DFT results

Measurements on unstrained PbTe (rocksalt, Fm-3m) find a smallest direct gap of 0.32 eV (300 K, direct). HSE06 predicts that PbTe (space group P6₃/mmc, No. 194) (+2% uniaxial strain along [0001], other dimensions held) has a calculated smallest valence-to-conduction band gap at the same k-point of 0.646 eV, a median photon energy hν for optical transitions of 2.954 eV, an E_strain of 3.243 meV/atom and a σ_uniaxial (tensile > 0) of 1.473 GPa.
HSE06+D3 predicts that O₄Ru (space group C2/c, No. 15) (at 1 GPa) has a calculated smallest valence-to-conduction band gap at the same k-point of 3.840 eV.
PBEsol+D3 gives ordered GaTe₀.₁₂₅Se₀.₅S₀.₃₇₅ (space group P3m1, No. 156) (-2.4% biaxial strain in the (0001) plane) (remark: doubtful: the gap is so narrow that the bands may be crossed or inverted) a calculated smallest valence-to-conduction band gap at the same k-point of 0.170 eV.
ωB97X predicts that Br₅Cs₂OTa (space group I4mm, No. 107) has a calculated smallest valence-to-conduction band gap at the same k-point of 8.077 eV.